A15 Cr3Ge, Pt atom occupying a Ge lattice site, 1 in 8 by DFT (LDA) => density of states within about 0.4 eV of the Fermi level 0.801 states/eV per atom